First-principles data

zincite (ZnO) ((10-10)-plane biaxial strain: -2.25%) was studied in DFT-r2SCAN, where its strain energy equals 6.907 meV atom⁻¹ and its mean in-plane stress (negative in compression) equals -4.103 GPa. Within TM, Li4HF3 (space group Pm-3m, No. 221) ([110], [001] shear strain component = +0.75%) is found to have a strain energy of 0.064 meV atom⁻¹ and a tangential stress of 0.459 GPa. Within PET-OMAD-S (machine-learned potential), ZrMo2O8 (space group Pmn21) (+2% uniaxial strain along [010], other dimensions held) is found to have a strain energy of 1.380 meV atom⁻¹ and a uniaxial stress σ (positive in tension) of 1.128 GPa. Ga7N2P2As3 (space group R3m, No. 160) ((0001)-plane biaxial strain: -0.75%) was studied in DFT-HSE06, where its strain energy equals 1.314 meV atom⁻¹ and its mean in-plane stress (negative in compression) equals -1.522 GPa. Al3B3As4Sb2 (space group P3m1, No. 156) ((0001)-plane biaxial strain: +1.5%) was studied in DFT-PBEsol (remark: doubtful: the k-mesh, or the interpolation on it, may be too coarse), where its strain energy equals 2.479 meV atom⁻¹ and its mean in-plane stress (negative in compression) equals 1.572 GPa. LiScC (space group F-43m) (-1% uniaxial strain along [111]) was studied in DFT (LDA), where its strain energy equals 0.524 meV atom⁻¹ and its uniaxial stress σ (positive in tension) equals -1.331 GPa. Within DFT-r2SCAN, Zn3S2Se (space group I-4m2, No. 119) ((100)-plane biaxial strain: -0.5%) is found to have a strain energy of 0.512 meV atom⁻¹ and a mean in-plane stress (negative in compression) of -0.681 GPa. Sr2NbO4 (space group I4/mmm, No. 139) (uniaxial [110] strain of +1%) was studied in MACE-MPA-0 (machine-learned potential), where its strain energy equals 0.492 meV atom⁻¹ and its uniaxial stress σ (positive in tension) equals 1.047 GPa. Within DFT-PBEsol, BaMgB2O5 (space group C2, No. 5) (+1% biaxial strain in (100), no Poisson relaxation) is found to have a strain energy of 1.073 meV atom⁻¹ and a mean in-plane stress (negative in compression) of 1.299 GPa. Within PET-OMAD-S (machine-learned potential), SrAl2Te4 (space group P4/nbm, No. 125) ((110)-plane biaxial strain: -1%) is found to have a strain energy of 1.271 meV atom⁻¹ and a mean in-plane stress (negative in compression) of -0.652 GPa. Within WC, delafossite CuInO2 ([0001], [1-100] shear strain component = +1.2%) is found to have a strain energy of 0.087 meV atom⁻¹ and a tangential stress of 0.168 GPa. Within DFT (LDA), MoTe2 (space group P-6m2, No. 187) ((0001)-plane biaxial strain: +3%) is found to have a strain energy of 20.74 meV atom⁻¹ and a mean in-plane stress (negative in compression) of 4.031 GPa. rhombohedral Al4C3 (uniaxial [11-20] strain of +1%) was studied in PET-MAD-S 1.6 (machine-learned potential), where its strain energy equals 0.925 meV atom⁻¹ and its uniaxial stress σ (positive in tension) equals 2.562 GPa. chalcopyrite ZnGeP2 ([100], [001] shear strain component = +3.38%) was studied in r²SCAN+D3(BJ), where its strain energy equals 5.081 meV atom⁻¹ and its tangential stress equals 2.458 GPa. tetragonal PtS (uniaxial [100] strain of -1%) was studied in revTPSS, where its strain energy equals 0.811 meV atom⁻¹ and its uniaxial stress σ (positive in tension) equals -1.377 GPa. Cs2GeF2Cl4 (space group I4/mmm, No. 139) ((001)-plane biaxial strain: +1%) was studied in DFT-r2SCAN, where its strain energy equals 0.261 meV atom⁻¹ and its mean in-plane stress (negative in compression) equals 0.143 GPa. Within rev-vdW-DF2, ZnHfN2 (space group P3m1, No. 156) (uniaxial ε_[0001] = +4.5%, ε_⊥ = 0) is found to have a strain energy of 25.93 meV atom⁻¹ and a uniaxial stress σ (positive in tension) of 14.95 GPa. Within SevenNet-0 (machine-learned potential), L21 Co2FeAl ((001)-plane biaxial strain: -1%) is found to have a strain energy of 1.077 meV atom⁻¹ and a mean in-plane stress (negative in compression) of -1.455 GPa. Within r²SCAN+D3(BJ), InGaZnO4 (space group R3m) (-4.5% uniaxial strain along [11-20]) is found to have a strain energy of 13.40 meV atom⁻¹ and a uniaxial stress σ (positive in tension) of -8.382 GPa. HfAuAl (space group F-43m, No. 216) (+1% biaxial strain in (001), no Poisson relaxation) was studied in SCAN, where its strain energy equals 3.862 meV atom⁻¹ and its mean in-plane stress (negative in compression) equals 3.098 GPa. Li2TlGaTe4 (space group I-4, No. 82) (uniaxial [001] strain of +2%) was studied in DFT-r2SCAN, where its strain energy equals 0.842 meV atom⁻¹ and its uniaxial stress σ (positive in tension) equals 0.432 GPa. Within DFT (LDA), wurtzite CdSe (space group P63mc, No. 186) (uniaxial [11-20] strain of -0.75%) is found to have a strain energy of 0.222 meV atom⁻¹ and a uniaxial stress σ (positive in tension) of -0.344 GPa. Within DFT-r2SCAN, AcSBr (space group P4/nmm) (+2.4% uniaxial strain along [001]) is found to have a strain energy of 4.300 meV atom⁻¹ and a uniaxial stress σ (positive in tension) of 1.774 GPa. CdGa4P4Se (space group R3m) (-0.5% uniaxial strain along [0001]) was studied in DFT-r2SCAN, where its strain energy equals 0.262 meV atom⁻¹ and its uniaxial stress σ (positive in tension) equals -0.775 GPa.